Simulation summary

Crystal; System; Functional; Remark; Result
tetragonal P42/nmc ZrO2 with Mg substituting 6.25% of the cation sites and charge-compensating vacancies on 3.12% of the O sites; film constrained in plane to the (001) net of the polar phase, biaxially strained by +2%, own lowest-energy orientation, alloy modeled by one Zr30Mg2O62 SQS; r2SCAN+rVV10; the tetragonal cell is distorted, and is tetragonal only on average; "V per cation 34.73 Å3; half the trace of the in-plane stress tensor (tensile positive) 8.3 GPa"
amorphous In-Ga oxide (In:Ga = 1:1); O atom (bonded to 1 In and 2 Ga at 1.78 to 2.11 Å), defect-free, quenched sample 3; HSE06 on r2SCAN geometries; "such values missed their lab check; a learned potential made the glass"; ¹⁷O QCC (C_Q) 4.13 MHz
F on O's site in amorphous In-Ga oxide (In:Ga = 1:2); Fermi level at the conduction band minimum, against ½F2 and ½O2; DFT-HSE06; "a learned potential made the glass; not checked against measurements; some sites trap no further electrons; some of its traps are shallow in r2SCAN, and may ionise in a larger cell"; standard deviation of the site-dependent formation energy for the charge state q = -1 0.65 eV
polar orthorhombic (Pca21) ZrO2 with Yb on 12.5% of the cation sites and compensating vacancies on 3.12% of the O sites; stress-free, one quasi-random Zr28Yb4O62 cell, lowest unconstrained path found for polarization reversal in 32 formula units; DFT (LDA); not checked against measurements; polarization switching barrier 1.6 meV per formula unit